DFT results

According to r²SCAN, Al$_5$P$_2$As$_3$ [I$\bar{4}$m2] (-1% isotropic strain within the (110) plane) has an E$_{strain}$ of 1.774 meV atom⁻¹ and a mean in-plane stress (negative in compression) of -1.311 GPa.
According to SevenNet-l3i5 (machine-learned potential), Ga$_2$Al$_2$N$_3$P [P3m1] (constrained to the In$_2$Al$_2$N$_3$P lattice) (remark: without LO-TO splitting) has a highest optical phonon frequency at Γ of 602 cm^-1.